Relaxed structures from a DFT study of an N vacancy near the interface of SiO2 on the polar faces of GaN

They can include metastable forms and reference structures, such as a clean host or a free molecule. Learned potentials proposed many of the starting structures, and made any amorphous part.

A periodic cell (Ga158H12N149O146Si66, net moment 1 μB), relaxed in HSE06:
531
Lattice="11.0371 11.4701 0 -11.9201 11.4701 0 0.483 -0.349 25.1699" pbc="T T T"
N 2.201 8.834 0.305
N -3.029 7.215 0.508
N -9.174 8.858 0.45
N -3.472 18.697 0.522
N -6.889 11.129 0.621
N 4.584 11.111 0.588
N -2.106 4.188 0.705
N 3.22 5.755 0.718
N 0.103 6.495 0.707
N -6.072 8.018 0.702
N 5.388 8.048 0.681
N -2.546 15.674 0.717
N 2.779 17.203 0.727
N -0.327 17.963 0.732
N -0.788 9.578 0.831
N 1.444 11.926 0.837
N 5.797 16.348 0.752
N -5.688 16.384 0.765
N -1.21 21.046 0.838
N -1.167 1.2 0.918
N 1.009 3.484 0.855
N -3.768 10.367 0.856
N 7.717 10.364 0.859
N -10.029 11.944 0.858
N -1.616 12.674 0.919
N -4.732 13.419 0.914
N 6.746 13.388 0.913
N 0.565 14.946 0.863
N -7.812 14.209 0.976
N 3.659 14.17 0.984
Ga 3.942 9.346 1.113
Ga 1.869 7.08 1.236
Ga -7.407 9.36 1.229
Ga -3.474 5.44 1.263
Ga -1.235 7.748 1.253
Ga -4.285 8.558 1.33
Ga 7.172 8.567 1.335
Ga -10.448 10.101 1.324
Ga 1.022 10.086 1.3
Ga -3.916 16.925 1.274
Ga 1.438 18.539 1.274
Ga -1.672 19.22 1.266
Ga -2.51 2.437 1.443
Ga 2.763 4.017 1.438
Ga -0.362 4.754 1.356
Ga 4.984 6.251 1.385
Ga -5.167 11.603 1.395
Ga 6.296 11.574 1.393
Ga 3.273 12.324 1.371
Ga -8.202 12.37 1.364
Ga -2.949 13.921 1.447
Ga 2.322 15.46 1.443
Ga -0.799 16.22 1.373
Ga 4.553 17.676 1.377
Ga 0.563 1.718 1.503
Ga -2.032 10.903 1.501
Ga 9.453 10.9 1.502
Ga 0.121 13.175 1.499
Ga -6.048 14.685 1.537
Ga 5.428 14.652 1.529
N 1.917 7.079 3.229
N -1.228 7.785 3.241
N -7.386 9.328 3.227
N -0.328 4.744 3.316
N -3.423 5.503 3.254
N 4.982 6.347 3.332
N -4.289 8.546 3.281
N 7.173 8.557 3.29
N -10.454 10.079 3.286
N 1.041 10.07 3.267
N -8.24 12.377 3.341
N -0.773 16.2 3.329
N -3.865 16.985 3.265
N 4.544 17.73 3.317
N 1.458 18.518 3.256
N -1.674 19.257 3.254
N 0.586 1.694 3.423
N 2.772 4.005 3.371
N -2.053 10.852 3.422
N 9.421 10.857 3.425
N -5.167 11.609 3.354
N 6.298 11.576 3.355
N 3.271 12.292 3.353
N 0.152 13.146 3.42
N -2.967 13.921 3.398
N 8.506 13.914 3.395
N -6.055 14.698 3.45
N 5.424 14.658 3.442
N 2.334 15.432 3.376
Ga 2.45 8.857 3.846
Ga 3.222 5.801 3.947
Ga 0.131 6.547 3.897
Ga -2.972 7.268 3.934
Ga -6.065 8.055 3.923
Ga -9.129 8.821 3.933
Ga -0.723 9.543 3.943
Ga 2.776 17.235 3.949
Ga -0.323 18.001 3.908
Ga -3.421 18.747 3.946
Ga -1.187 1.182 4.027
Ga 1.003 3.493 3.994
Ga -2.102 4.252 3.959
Ga -5.164 4.998 3.979
Ga 5.398 8.15 4.015
Ga -3.84 10.326 3.971
Ga 7.643 10.324 3.983
Ga 4.574 10.992 4.038
Ga -6.934 11.091 3.963
Ga 1.479 11.841 3.966
Ga -10.007 11.859 3.967
Ga -1.628 12.648 4.024
Ga -4.733 13.393 4.013
Ga 6.744 13.369 4.014
Ga 3.651 14.121 4.008
Ga -7.837 14.17 4.006
Ga 0.56 14.945 3.998
Ga -2.549 15.725 3.969
Ga -5.614 16.514 3.987
Ga -1.175 21.021 3.952
N 1.002 3.471 5.924
N -2.102 4.253 5.909
N -5.171 5.003 5.925
N 3.236 5.772 5.893
N 0.137 6.533 5.868
N -2.969 7.281 5.896
N -6.05 8.052 5.895
N -9.125 8.831 5.894
N 2.382 8.841 5.853
N -0.721 9.56 5.894
N -3.838 10.327 5.925
N 7.644 10.328 5.938
N -6.93 11.094 5.926
N -10.022 11.857 5.92
N 1.46 11.855 5.918
N -4.744 13.393 5.947
N 6.739 13.388 5.949
N 0.558 14.935 5.928
N -2.548 15.723 5.918
N -5.614 16.482 5.932
N 2.789 17.234 5.894
N -0.311 17.996 5.88
N -3.409 18.755 5.908
N -1.167 21.032 5.904
N -1.187 1.17 5.972
N 5.446 8.046 5.973
N 4.557 11.102 5.989
N -1.631 12.638 5.969
N -7.841 14.172 5.954
N 3.639 14.162 5.955
Ga -0.324 4.742 6.523
Ga 1.918 7.056 6.485
Ga -1.203 7.795 6.529
Ga -2.057 10.822 6.538
Ga 9.424 10.826 6.549
Ga -2.978 13.928 6.535
Ga 8.504 13.931 6.535
Ga -0.77 16.205 6.53
Ga 1.468 18.51 6.503
Ga -1.643 19.265 6.54
Ga 0.6 1.681 6.563
Ga 2.753 4.005 6.553
Ga -3.422 5.513 6.586
Ga 4.987 6.268 6.594
Ga -4.287 8.55 6.564
Ga 7.209 8.555 6.601
Ga -7.363 9.314 6.57
Ga 4.121 9.313 6.601
Ga 1.032 10.078 6.555
Ga -5.16 11.603 6.563
Ga 6.332 11.607 6.592
Ga -8.265 12.37 6.553
Ga 3.209 12.37 6.572
Ga 0.156 13.144 6.563
Ga -6.059 14.694 6.553
Ga 5.42 14.688 6.556
Ga 2.312 15.466 6.553
Ga -3.864 16.987 6.596
Ga 4.545 17.743 6.567
Ga 0.58 21.556 6.573
N 1.934 7.052 8.419
N 1.49 18.516 8.431
N 0.612 1.671 8.519
N 2.721 4.015 8.493
N -0.333 4.719 8.466
N -3.443 5.51 8.55
N -1.212 7.798 8.482
N -4.277 8.556 8.528
N -7.348 9.315 8.545
N 1.024 10.09 8.537
N -2.039 10.81 8.487
N 9.442 10.812 8.499
N -5.151 11.608 8.518
N 6.334 11.611 8.543
N -8.273 12.374 8.503
N 3.203 12.374 8.518
N 0.169 13.137 8.519
N -2.995 13.925 8.461
N 8.485 13.927 8.462
N -6.072 14.701 8.5
N 5.407 14.699 8.502
N 2.28 15.48 8.493
N -0.776 16.186 8.473
N 4.551 17.742 8.53
N -1.652 19.269 8.493
N 0.579 21.563 8.549
N 4.992 6.269 8.551
N 7.209 8.56 8.558
N 4.131 9.315 8.571
N -3.885 16.982 8.56
Ga 0.165 6.524 8.99
Ga -1.649 12.643 9.006
Ga 9.833 12.646 9.011
Ga -0.279 17.99 8.999
Ga -2.101 4.224 9.121
Ga 2.335 8.795 9.143
Ga -6.928 11.134 9.116
Ga 4.552 11.136 9.129
Ga -4.753 13.418 9.123
Ga 6.73 13.423 9.134
Ga -7.867 14.202 9.056
Ga 3.612 14.201 9.062
Ga -2.544 15.691 9.126
Ga 1.896 20.266 9.137
Ga 0.98 3.463 9.178
Ga 3.214 5.776 9.176
Ga -2.963 7.284 9.189
Ga -6.013 8.025 9.197
Ga 5.469 8.024 9.214
Ga -0.724 9.544 9.194
Ga -3.8 10.34 9.157
Ga 7.685 10.344 9.181
Ga -10.008 11.867 9.222
Ga 1.467 11.863 9.223
Ga 0.538 14.929 9.18
Ga -5.651 16.453 9.246
Ga 5.826 16.456 9.235
Ga 2.776 17.243 9.171
Ga -3.4 18.753 9.207
Ga -1.166 21.014 9.207
N 0.225 6.522 10.857
N -1.683 12.654 10.882
N 9.797 12.656 10.887
N -7.93 14.231 10.94
N 3.549 14.232 10.944
N -0.218 17.99 10.865
N -2.119 4.208 11.058
N 3.227 5.768 11.099
N 2.375 8.8 11.088
N -3.734 10.369 11.104
N 7.749 10.372 11.124
N -6.942 11.151 11.097
N 4.538 11.152 11.11
N -4.793 13.426 11.07
N 6.687 13.431 11.08
N -2.562 15.676 11.064
N 2.788 17.237 11.094
N 1.936 20.272 11.085
N 0.899 3.432 11.2
N -2.966 7.272 11.167
N -5.991 8.052 11.216
N 5.488 8.052 11.232
N -0.684 9.487 11.234
N 0.457 14.9 11.202
N 5.778 16.428 11.247
N -3.406 18.741 11.183
N -1.124 20.957 11.246
N -9.987 11.878 11.279
N 1.49 11.876 11.279
N -5.701 16.425 11.257
Ga -7.346 9.342 11.458
Ga 4.13 9.341 11.464
Ga -0.373 4.846 11.594
Ga -0.815 16.313 11.6
Ga 0.44 1.577 11.69
Ga -1.128 7.598 11.654
Ga -1.937 10.908 11.663
Ga 9.546 10.911 11.675
Ga -5.118 11.63 11.686
Ga 6.361 11.634 11.699
Ga -8.169 12.519 11.723
Ga 3.307 12.52 11.729
Ga -0.005 13.044 11.687
Ga -2.996 13.884 11.652
Ga 8.486 13.888 11.656
Ga -6.198 14.588 11.717
Ga 5.28 14.592 11.719
Ga -1.567 19.067 11.667
Ga 2.718 3.999 11.781
Ga -3.456 5.451 11.761
Ga 1.894 7.001 11.778
Ga 2.276 15.47 11.781
Ga -3.897 16.919 11.77
Ga 1.456 18.471 11.774
Ga -4.206 8.622 11.873
Ga 7.274 8.622 11.888
Ga 1.097 10.034 11.913
Ga 0.659 21.505 11.917
Ga 4.914 6.268 11.96
Ga 4.473 17.74 11.951
O -0.852 6.044 13.046
O -1.29 17.508 13.056
O -0.964 11.797 13.169
O 10.522 11.805 13.174
O -7.039 13.525 13.197
O 4.432 13.523 13.2
H 2.724 3.93 13.31
H 1.667 6.936 13.29
H 2.282 15.404 13.31
H 1.234 18.41 13.287
O -5.277 11.314 13.425
O 6.208 11.323 13.44
O -2.971 13.463 13.414
O 8.513 13.469 13.418
O -3.289 5.3 13.549
O -3.732 16.776 13.559
O -4.081 8.951 13.664
O 7.401 8.955 13.678
O -10.003 9.767 13.662
O 1.482 9.762 13.655
O 4.784 6.379 13.785
O 4.34 17.856 13.775
Si -1.873 5.579 14.236
Si -2.095 12.398 14.236
Si 9.39 12.405 14.241
Si -2.313 17.045 14.244
Si -4.41 10.367 14.385
Si 7.077 10.373 14.395
O -2.985 11.127 14.727
O 8.504 11.131 14.732
Si -6.967 13.89 14.803
Si 4.505 13.89 14.805
O 3.146 8.06 14.929
Si 2.38 9.481 14.945
O -5.866 15.097 14.885
O 5.608 15.096 14.879
O 2.702 19.537 14.924
O -1.331 4.256 14.964
Si -9.102 9.487 14.951
O -7.936 10.625 14.974
O 3.549 10.616 14.968
O -1.781 15.717 14.967
Si 3.924 6.659 15.123
Si 3.478 18.133 15.112
O 2.815 5.471 15.319
O -1.869 6.823 15.271
O -8.419 14.373 15.318
O 3.058 14.38 15.327
O 2.367 16.945 15.302
O -2.3 18.287 15.282
O -0.893 1.683 15.456
O -1.338 13.145 15.451
O 0.977 3.498 15.691
O -5.375 10.246 15.694
O 6.111 10.253 15.704
O -6.504 12.661 15.73
O 4.966 12.662 15.732
O 0.532 14.962 15.677
Si -0.59 3.204 15.934
Si 2.49 4.01 15.927
Si -1.033 14.665 15.93
Si 2.04 15.489 15.92
O -4.117 5.824 16.027
Si -6.741 11.073 15.976
Si 4.738 11.073 15.973
O -4.549 17.293 16.039
Si -5.145 15.768 16.173
Si 6.328 15.77 16.167
O 1.508 9.562 16.288
O 1.077 21.034 16.304
Si -2.972 6.927 16.435
Si -3.403 18.396 16.445
O -6.702 6.761 16.525
O 4.783 6.76 16.536
O -3.312 8.5 16.665
O 8.185 8.501 16.671
O -4.02 14.75 16.712
O 7.454 14.754 16.706
O -1.009 9.851 16.836
O -1.429 21.324 16.862
O -6.295 15.896 17.31
O 5.176 15.898 17.302
O -1.139 3.339 17.468
O 2.636 4.091 17.511
Si -2.479 9.634 17.485
Si 0.463 9.578 17.488
Si 9.015 9.633 17.497
O -7.227 10.799 17.492
O 4.244 10.796 17.486
O -1.574 14.799 17.468
O 2.167 15.592 17.503
Si 0.042 21.05 17.513
O -3.391 10.954 17.684
O 8.106 10.956 17.687
Si 4.82 17.39 17.846
Si 5.268 5.916 17.856
O -2.374 6.447 17.857
O -2.809 17.919 17.871
Si -2.666 3.191 18.046
Si -3.101 14.655 18.05
O 0.5 8.153 18.278
O 0.082 19.626 18.306
O -10.585 10.783 18.535
O 0.867 10.79 18.5
O -4.886 6.414 18.677
O 6.599 6.407 18.692
O -3.348 13.271 18.826
O 8.123 13.277 18.821
Si 2.742 4.848 18.912
O 4.058 5.8 18.915
Si 2.298 16.328 18.913
O 3.614 17.28 18.908
O -2.109 9.191 19.004
O 9.374 9.188 19.017
Si -7.044 11.282 19.025
Si 4.439 11.274 19.018
Si -3.918 11.773 18.995
Si 7.567 11.774 18.993
O -3.129 4.348 19.091
Si -3.354 5.955 19.053
O -3.56 15.814 19.096
Si -3.787 17.42 19.065
O 1.447 5.782 19.175
O -5.505 11.739 19.163
O 5.979 11.723 19.153
O 1.011 17.26 19.213
O -7.935 12.614 19.278
O 3.551 12.607 19.278
Si 0.97 7.279 19.562
Si 0.545 18.759 19.597
O 2.462 15.108 19.937
O 2.89 3.641 19.956
O -7.458 10.037 20.005
O 4.024 10.024 19.991
Si 0.735 11.324 20.028
Si -10.729 11.316 20.064
O 2.252 8.027 20.195
O 1.825 19.502 20.24
O 1.647 1.382 20.289
O -3.336 11.065 20.337
O 8.153 11.077 20.339
O 1.198 12.858 20.256
Si -8.796 13.556 20.286
Si 2.679 13.552 20.272
O -2.894 6.617 20.442
Si -2.051 10.095 20.352
Si 9.429 10.097 20.363
O -0.795 11.099 20.472
O 10.694 11.088 20.493
O -3.32 18.075 20.456
O -0.266 7.111 20.619
O -0.694 18.604 20.653
Si -8.611 9.36 20.938
Si 2.85 9.352 20.899
O -9.802 10.444 21.05
O 1.667 10.445 21
Si -1.719 7.352 21.281
Si -2.158 18.828 21.297
O -1.995 8.939 21.464
O -2.454 20.412 21.476
O -7.955 13.655 21.66
O 3.5 13.653 21.657
O 4.91 11.52 22.325
O 3.185 8.908 22.431
O -6.576 11.514 22.358
O -8.235 8.916 22.462
O -1.847 6.748 22.805
Si 4.375 12.947 22.797
Si -7.088 12.957 22.811
O -2.271 18.234 22.826
O 1.014 7.661 23.426
O -5.757 8.965 23.436
O 5.713 8.962 23.383
O 4.905 4.462 23.515
O -0.431 4.594 23.546
O 4.485 15.968 23.5
O 0.692 19.121 23.531
O -1.694 2.227 23.627
O -3.125 4.401 23.642
O 2.321 5.083 23.569
O -5.875 13.72 23.575
O -2.146 13.719 23.634
O 5.576 13.715 23.574
O -0.869 16.081 23.559
O 1.889 16.516 23.575
O 1.121 1.178 23.749
O -4.51 6.575 23.664
O 6.974 6.57 23.662
Si 2.182 8.712 23.707
O -3.563 15.901 23.664
O 4.294 6.905 23.787
O -3.157 8.648 23.834
O 8.302 8.642 23.841
O 1.585 10.231 23.813
Ga -5.88 10.707 23.797
O -1.577 10.668 23.843
Ga 5.609 10.701 23.757
O -4.138 11.23 23.828
O 7.35 11.223 23.818
O 0.668 12.694 23.765
O 3.826 18.391 23.825
Si 1.865 20.168 23.787
Ga 0.739 5.915 23.909
Si -2.957 7.062 23.937
O -9.801 10.204 23.883
O 9.91 10.648 23.853
O 3.245 12.498 23.936
Ga 0.327 17.372 23.941
Si -3.396 18.528 23.95
O -8.225 12.528 23.957
Ga -5.327 15.488 23.977
Ga 6.154 15.469 23.968
Ga -0.623 0.891 24.113
Si -1.694 3.766 24.051
Si 3.777 5.395 24.091
Si -5.747 7.563 24.104
Si 5.736 7.569 24.075
Ga -1.076 12.379 24.114
Si -2.134 15.255 24.064
Si 3.337 16.858 24.1
Si 1.855 11.757 24.25
Si -3.039 10.177 24.259
Si 8.444 10.17 24.263
Si -9.598 11.753 24.27
H 1.504 3.077 25.004
H -0.366 9.354 24.987
H 1.056 14.54 25.012
H -0.784 20.817 24.993
H -4.28 13.038 25.06
H 7.204 13.002 25.059
H 4.218 13.823 25.138
H -7.248 13.876 25.132
